First-principles data

HSE06-D3(BJ)//r²SCAN+rVV10 with a CCSD(T) cluster correction predicts that the etch step (*N)2(*NH)SiCl + HF(g) + HF(g) → (*N)2SiClF + *NH2 + HF(g) (HF breaking the Si-N back bond (to *NH), with a second HF as the proton's relay) on β-Si3N4(0001) with 6.0 Cl and 6.0 NH per nm² (1.50 nm² cell) (remark: not checked against measurements) has a co-adsorption energy of both molecules before reaction (negative if bound) of -0.45 eV.

HSE06-D3(BJ)//r²SCAN+rVV10 with a ωB97M-V cluster correction predicts that the etch step (*Ge)2GeF2 + HF(g) + HF(g) → (*Ge)GeF3 + *GeH + HF(g) (HF breaking the Ge-Ge back bond, with a second HF as the proton's relay; once the site has reacted with 1 HF) on Ge(111) with a monolayer of H (one on each outermost Ge atom) (1.25 nm² surface cell) (remark: not checked against measurements) has a co-adsorption energy of both molecules before reaction (negative if bound) of -0.86 eV, a reaction energy (from the separated reactants to the separated products) of -0.12 eV, a reaction energy (from the separated reactants to the adsorbed products, before desorption) of -0.40 eV and a desorption energy of the gaseous product of 0.28 eV.

rev-vdW-DF2//r²SCAN+rVV10 gives the etch step (*O)3Si(OH) + H2O(g) + H2O(g) → (*O)2Si(OH)2 + *OH + H2O(g) (H2O breaking the Si-O back bond, with a second H2O as the proton's relay) on amorphous SiO2 with 1.4 × 10¹⁴ free OH groups/cm² (initial coordination shell of the reacting Si: 4 O at 1.62, 1.63, 1.65 and 1.66 Å, scissile bond 1.66 Å, supercell area 1.45 nm²) (remark: not checked against measurements; one patch of a glass that a learned potential made; one site of one small amorphous model; the surface is metastable, as it has a lower form) a co-adsorption energy of both molecules before reaction (negative if bound) of -1.23 eV, a reaction energy (from the separated reactants to the separated products) of -1.47 eV, a reaction energy (from the separated reactants to the adsorbed products, before desorption) of -1.92 eV and a desorption energy of the gaseous product of 0.46 eV.

RPBE//r²SCAN+rVV10 predicts that the etch step (*Si)(*SiH)2SiF + HF(g) + H2O(g) → (*Si)(*SiH)SiF2 + *SiH2 + H2O(g) (HF breaking the Si-Si chain bond, with H2O as the proton's relay) on Si(110) with a monolayer of H (one on each outermost Si atom) (1.25 nm² surface cell) (remark: not checked against measurements) has a co-adsorption energy of both molecules before reaction (negative if bound) of -0.38 eV, a reaction energy (from the separated reactants to the separated products) of 0.26 eV, a reaction energy (from the separated reactants to the adsorbed products, before desorption) of 0.21 eV and a desorption energy of the gaseous product of 0.05 eV.

r²SCAN+rVV10 gives the etch step (*N)(*O)2Si(NH2) + HF(g) + NH3(g) → (*O)2SiF(NH2) + *NH + NH3(g) (HF breaking the Si-N back bond, with NH3 as the proton's relay) on amorphous Si2N2O with NH2, OH and NH surface densities of 1.7, 3.4 and 3.4 nm⁻², respectively (cleavage of the 1.72 Å bond of the Si initially coordinated by O at 1.63 and 1.64 Å and N at 1.71 and 1.72 Å, cell area 1.18 nm²) (remark: not checked against measurements; a proton is already shared or passed in the adsorbed state; one patch of a glass that a learned potential made; one site of one small amorphous model; other bonds change too; the surface is metastable, as it has a lower form) a co-adsorption energy of both molecules before reaction (negative if bound) of -1.73 eV.

RPBE//r²SCAN+rVV10 predicts that the etch step *ZnF + *O + HF(g) + H2O(g) → *ZnF-F + *O-H + H2O(g), where F is shared with Zn and Zn (HF splitting its H-F bond over ZnF and O, with H2O as the proton's relay) on wurtzite ZnO(0001) fluorinated with 5.6 bridging F nm⁻² (before the step, one O at the site has bonded Zn neighbors at 1.94, 2.01, 2.04 and 2.05 Å, simulation cell area 1.08 nm²) (remark: not checked against measurements; the polar slab has an unscreened field) has a co-adsorption energy of both molecules before reaction (negative if bound) of -1.17 eV, a reaction energy (from the separated reactants to the separated products) of -0.23 eV, a reaction energy (from the separated reactants to the adsorbed products, before desorption) of -0.58 eV and a desorption energy of the gaseous product of 0.35 eV.